Calculated properties

## substrate-free Hf0.5Zr0.5O2 film 3 cation layers thick, cut parallel to the (111) plane of the monoclinic P21/c crystal, hafnium planes alternating with zirconium planes, each surface having 4 oxygen atom(s) per 49 Å² cell replaced with 2 fluorine atoms apiece
one-shot HSE06 on r2SCAN+rVV10 orbitals and geometries results
remark: this method missed its lab check; the k-mesh can miss a band edge
ionisation energy (from the bulk band edge, mean of both faces): 10.66 eV

## freestanding polar orthorhombic (Pmn2_1) HfO2 (011) slab with 5 cation layers, indexed using lattice parameters 3.4, 5.1 and 3.8 Å, applied biaxial strain of +1.5%, nothing adsorbed
one-shot HSE06 on r2SCAN+rVV10 orbitals and geometries results
remark: not checked against measurements; the k-mesh can miss a band edge
ionisation energy (polarization's positive face): 8.04 eV
ionisation energy (polarization's negative face): 8.04 eV
electron affinity (polarization's positive face): 2.12 eV
electron affinity (polarization's negative face): 2.12 eV
calculated band gap (counting any surface states): 5.92 eV